Computed values

## Hf2NbSi in P4/mmm, no. 123, in the Hf2NbGa lattice
MS-B86bl results
density of states within about 0.2 eV of the Fermi level: 0.765 states/eV per atom
mean Fermi velocity: 3.421 10⁵ m/s

## Cu2Ti3Zn in P4/mmm, no. 123, in the Sc3Cu2Zn lattice
GGA-PBEsol results
density of states within about 0.2 eV of the Fermi level: 1.005 states/eV per atom
spin polarisation near the Fermi level: -20.13 %
largest spin moment on one atom: 0.822 μB

## AuSbSr in P-6m2, no. 187, +0.8% uniaxial deformation along [11-20]
HSE results
density of states within about 0.2 eV of the Fermi level: 0.090 states/eV per atom
energy relative to the unstrained cell: 0.564 meV/atom
uniaxial stress, positive in tension: 0.833 GPa

## Ag2As2CaLa in P-3m1, no. 164
r²SCAN results
density of states within about 0.2 eV of the Fermi level: 0.349 states/eV per atom
Drude plasma energy (mean over directions): 2.857 eV
Drude plasma energy (in the basal plane): 3.271 eV
Drude plasma energy (along c): 1.756 eV
resistivity times mean free path, ρλ (mean over directions): 28.03 10⁻¹⁶ Ω m²
resistivity times mean free path, ρλ (in the basal plane): 21.90 10⁻¹⁶ Ω m²

## YCu2Ga2 in I4/mmm
N12 results
density of states within about 0.2 eV of the Fermi level: 0.459 states/eV per atom

## AlO2Tl in P63/mmc, no. 194
LAK results
density of states within about 0.2 eV of the Fermi level: 0.102 states/eV per atom

## ordered Nb0.5Ta0.5Mo2 in Cmmm, no. 65, sheared by +4.5% between the [100] and [001] axes
GGA-PBEsol results
density of states within about 0.2 eV of the Fermi level: 0.451 states/eV per atom
energy relative to the unstrained cell: 15.23 meV/atom
shear stress: 6.659 GPa

## Mg2Pd3Sb in P-3m1, -1.2% biaxial strain in the (0001) plane
OFR2 results
density of states within about 0.2 eV of the Fermi level: 0.344 states/eV per atom
energy relative to the unstrained cell: 3.414 meV/atom
mean in-plane stress, positive in tension: -2.771 GPa

## infinite-layer LaNiO2, under biaxial strain of -2.4% in the (001) plane, other dimensions fixed
GGA-PBEsol results
density of states within about 0.2 eV of the Fermi level: 0.312 states/eV per atom
mean Fermi velocity: 5.103 10⁵ m/s
largest spin moment on one atom: 0.061 μB
energy relative to the unstrained cell: 23.80 meV/atom
mean in-plane stress, positive in tension: -12.91 GPa

## Au2HfIr in P4/mmm, no. 123
rev-vdW-DF2 results
density of states within about 0.2 eV of the Fermi level: 0.721 states/eV per atom
mean Fermi velocity: 3.291 10⁵ m/s

## CoCuAl4 in R-3m, on the lattice of PtCuAl4
r²SCAN results
density of states within about 0.2 eV of the Fermi level: 0.495 states/eV per atom
Drude plasma energy (mean over directions): 6.093 eV
Drude plasma energy (in the basal plane): 6.459 eV
Drude plasma energy (along c): 5.286 eV
resistivity times mean free path, ρλ (mean over directions): 9.789 10⁻¹⁶ Ω m²
resistivity times mean free path, ρλ (in the basal plane): 8.971 10⁻¹⁶ Ω m²

## Al2Cu in I41/amd, no. 141
LDA results
density of states within about 0.2 eV of the Fermi level: 0.332 states/eV per atom